DFT results

The (10-10) surface of ScGaAl2O6 [P-3m1] (10.9 Å film) was studied in r²SCAN+rVV10, where its electron affinity (EA) equals 3.3 eV.

an ordered In0.5GaAl0.5S3(001) slab [C2/c] (9.3 Å thick) was studied in HSE06 hybrid DFT, where its electron affinity (EA) equals 4.5 eV.

a MgZn2SSe2(11-20) slab [P3m1] (8.0 Å thick) was studied in HSE06 hybrid DFT, where its electron affinity (EA) equals 3.3 eV.

Within DFT-LDA, a neutral magnesium vacancy in a sheet of MgSn3O4 (simulation box of 32 atoms) (remark: doubtful) is found to have an electron affinity (EA) of 4.9 eV.

an ordered Mg0.25Cd0.75Se0.75Te0.25(11-20) slab [P3m1] (10.9 Å thick) was studied in GGA-PBEsol, where its electron affinity (EA) equals 4.1 eV.

Within LAK, a LiMgH3(11-20) slab [R-3] (7.4 Å thick) is found to have an electron affinity (EA) of 1.7 eV.

Within HSE06 hybrid DFT, the (010) surface of Ga4AlP3Sb2 [Cm] (6.1 Å film) is found to have an electron affinity (EA) of 4.7 eV.

A freestanding sheet of BiSbSe2Te [R3m] (1L) was studied in r²SCAN+D4, where its electron affinity (EA) equals 4.7 eV.

A (11-20)-oriented film of HgAsP (approximately 9 Å thick, indexed in the unit cell of the ordered structure) was studied in HSE06 hybrid DFT (remark: doubtful: this k-mesh is coarse for a metal), where its electron affinity (EA) equals 4.4 eV.

A (100)-oriented film of Fr4OCl2 (approximately 14 Å thick, indexed in the unit cell of the ordered structure) was studied in HSE06 hybrid DFT, where its electron affinity (EA) equals 1.4 eV.

Within r2SCAN meta-GGA, the (100) surface of Cd3Zn2S2Te3 [Imm2] (6.4 Å film) is found to have an electron affinity (EA) of 3.9 eV.

Within HSEsol, an ordered Cs0.5Rb0.5SbS2(100) slab [C2] (19.7 Å thick) is found to have an electron affinity (EA) of 2.5 eV.

Within HISS, an ordered Mg0.5Cd0.5S0.25Te0.75(010) slab [Cm] (8.9 Å thick) is found to have an electron affinity (EA) of 3.4 eV.

Within HSE06 hybrid DFT, the (010) surface of Lu2S2Te [Immm] (5.2 Å film) is found to have an electron affinity (EA) of 2.9 eV.

Within PBEsol+D3(BJ), a (010)-oriented film of La2OS2 (approximately 8 Å thick, indexed in the unit cell of the ordered structure) is found to have an electron affinity (EA) of 2.8 eV.

an AuCuF6(010) slab [P2_1/c] (5.5 Å thick) was studied in GGA-PBEsol, where its electron affinity (EA) equals 8.4 eV.

The (100) surface of InAlSe2 [C2/c] (12.0 Å film) was studied in BLYP, where its electron affinity (EA) equals 4.6 eV.

Within GGA-PBEsol, a NaAlF4(110) slab [Cmcm] (10.6 Å thick) is found to have an electron affinity (EA) of 1.9 eV.

Within rVV10, a freestanding sheet of NiCO5 [P1] (N = 2 layers) (remark: doubtful: the run may have ended in a false, metastable or unconverged electronic or spin state) is found to have an electron affinity (EA) of 6.3 eV.

A sheet of Nb2Mo2O11 [R-3m] (1 layer) was studied in r²SCAN+D3(BJ), where its electron affinity (EA) equals 6.3 eV.

Within HSE06 hybrid DFT, the (100) surface of Cd3Hg2S3Se2 [C2] (9.4 Å film) is found to have an electron affinity (EA) of 4.4 eV.

Within GGA-PBEsol, a SrSnS2(010) slab [Pmn2_1] (11.8 Å thick) is found to have an electron affinity (EA) of 2.3 eV.

Within HSEsol, the (001) surface of TiO2 [Pnma] (18.1 Å film) is found to have an electron affinity (EA) of 3.6 eV. Measurements on TiO2 (phase not stated) find an electron affinity of 3.9 eV.

Within GGA-PBEsol, a CaMgF4(001) slab [C2/c] (7.8 Å thick) is found to have an electron affinity (EA) of 1.4 eV.